First-principles data

crystal  case  functional  remark  result
a free-standing (11-20) film of 10 cation layers cut from wurtzite (P63mc) ZnO  with 1 HF taken up on each face per 29 Å² cell  r2SCAN+rVV10  not checked against measurements; sensitive to the arrangement of H; the k-mesh can miss a band edge  ionization energy averaged over both surfaces 7.16 eV; mean of the top- and bottom-surface EAs 5.63 eV; calculated E$_{g}$ (counting any surface states) 1.53 eV
amorphous Si2N2O  one Ar atom, at one cell's bottleneck, in a ring of 6 Si, 5 N and 1 O atoms, centred 1.82 Å from the nearest atom of the undisturbed glass, closest contact Ar to N 2.39 Å  PBE0-D3(BJ) on r2SCAN+rVV10 geometries  not checked against measurements; a learned potential made the glass  percolation barrier for permeation through the glass, measured from the free gas 4.48 eV; diffusion activation energy E$_{D}$ (maximum along the most favourable pathway through the glass, measured from the most stable site) 3.64 eV
clean Cu(111)  reaction HfCl4 → HfCl3* + Cl* at a full inhibitor layer of acetylacetone (enol) (bound by Hacac → C5H7O2* + ½ H2; 2.7 per nm²), 1.48 nm² periodic slab, gas held at 10 Pa  transition-state theory on r2SCAN+rVV10  not checked against measurements; the inhibitors move aside, over an unknown barrier; with estimated vibrations  log10 of net reaction events per site per second at 150 °C, disregarding competing reactions 4.2; log10 of net reaction events per site per second at 250 °C, disregarding competing reactions 4.1; log10 of net reaction events per site per second at 350 °C, disregarding competing reactions 4.1
interstitial O in amorphous In2O3  at a site where it rests at charge 0 as a peroxide ion, with O bonded to In at 2.24 Å, In at 2.37 Å, In at 2.47 Å, and O bonded to In at 2.28 Å, In at 2.29 Å, In at 2.31 Å, Fermi level at the conduction band minimum, against ½O2  HSE06  a learned potential made the glass; not checked against measurements, and a related check on crystals missed; a single hole may be bound too weakly; one site in one model  formation energy of the defect in the -1 charge state 0.52 eV